Calculated properties

Crystal	Space group	System	Theory	Lowest optical phonon at the zone centre (negative if imaginary) [cm⁻¹]
chalcopyrite copper gallium selenide	-	-	MACE-MPA-0+D3(BJ) (machine-learned potential)	61.00
AlBN$_2$	P3m1	-	CHGNet 0.3.0 (machine-learned potential)	176.1
Mg2SbBr	R3m	-	PBE+D3(BJ)	38.43
cubic sodium bismuthide	-	-	PET-OMat-S (machine-learned potential)	67.33
Be2RuPt	P4/mmm	at 2 GPa	CHGNet 0.3.0 (machine-learned potential)	57.86
cubic calcium tin oxide	-	-	GGA-PBE	-138.4
rocksalt lead(II) selenide	Fm$\bar{3}$m	under uniaxial strain of +1.6% in the [110] direction	PET-MAD-S 1.6 (machine-learned potential)	33.90
Sn$_2$CSi$_5$	P$\bar{4}$2m	-	GGA-PBEsol	44.59